First-principles data

Cu4Ge4Sr3 in Immm by DFT-r2SCAN → net moment 0.00 μB/atom
PoZn in F-43m by r2SCAN+rVV10 → net moment 0.00 μB/atom
Co2Dy4Mg3 in P2/m by DFT-r2SCAN (remark: 4f moments left out) → net moment 0.00 μB/atom
K2Sr3Br8 in C2/m by r2SCAN+rVV10 → net moment 0.00 μB/atom
AgAu in R-3m by DFT-r2SCAN → net moment 0.00 μB/atom
BMoTi in Cmcm by DFT-r2SCAN → net moment 0.00 μB/atom
Hf2N3Y2 in R-3m by DFT-r2SCAN (remark: the magnetic order is undecided) → net moment 0.07 μB/atom
Ir5Rh in P4/mmm by r2SCAN+rVV10 → net moment 0.00 μB/atom
Co4Fe3Si in I4/mmm by DFT-r2SCAN → net moment 1.97 μB/atom
H7Rh2Sr in I4/mmm by DFT-r2SCAN → net moment 0.00 μB/atom
BaSi in Cmcm by DFT-r2SCAN → net moment 0.00 μB/atom
BeO4W in P2/c by DFT-r2SCAN → net moment 0.00 μB/atom
O7SrV3 in Pmmn by r2SCAN+U → net moment 0.00 μB/atom
K2O4Ru in Pnma by DFT-r2SCAN → net moment 0.00 μB/atom
La12Co6Ag in Im-3 by DFT-r2SCAN → net moment 0.04 μB/atom
Ga2Ru in Fddd by DFT-r2SCAN → net moment 0.00 μB/atom
Li2MgS4Sn in I-4 by DFT-r2SCAN → net moment 0.00 μB/atom
OTa in Pm-3m by DFT-PBEsol → net moment 0.00 μB/atom
kolbeckite (ScPO4·2H2O) by r2SCAN+rVV10 → net moment 0.00 μB/atom
Ba2NF in R-3m by r2SCAN+rVV10 → net moment 0.00 μB/atom
Th2AlC2 in I4/mmm by DFT-r2SCAN → net moment 0.00 μB/atom
Co13Pt3 in Amm2 by DFT-r2SCAN → net moment 1.57 μB/atom
AlNi2O4 in Fd-3m by DFT-r2SCAN (remark: the magnetic order is undecided) → net moment 0.43 μB/atom
CaGeTe2 in R-3m by r2SCAN+rVV10 → net moment 0.00 μB/atom
Li2SnTe4Zn in I-42m by r2SCAN+rVV10 → net moment 0.00 μB/atom
AgF4Li in C2/c by DFT-r2SCAN → net moment 0.00 μB/atom
β-B4CuO7 by DFT-HSE06 → net moment 0.00 μB/atom
Co6GaLa12 in Im-3 by DFT-r2SCAN (remark: the magnetic order is undecided) → net moment 0.04 μB/atom
Sr3P4 in Fdd2 by r2SCAN+rVV10 → net moment 0.00 μB/atom
CoCrO4 in Cmcm by DFT-HSE06 → net moment 0.00 μB/atom
Sr4Ti3O10 in I4/mmm by DFT-r2SCAN → net moment 0.00 μB/atom
GdOCl in P4/nmm by r2SCAN+rVV10 → net moment 0.00 μB/atom